Formula, Space group, Theory, Remark, Result
SrAg2Te2, P-3m1, r2SCANh, -, calculated bandgap 1.90 eV
NaTlAg2Te2, P-3m1, TM, -, heat of formation -0.31 eV/atom
CdHg2STe2, "Cm, no. 8", hybrid DFT (HSE06), doubtful: it includes the strain energy of another functional's geometry, heat of formation -0.37 eV/atom
Na2CdSbH, P4/mmm, vdW-DF2, -, D(E) averaged from about 0.2 eV below to about 0.2 eV above EF 0.194 states/eV per atom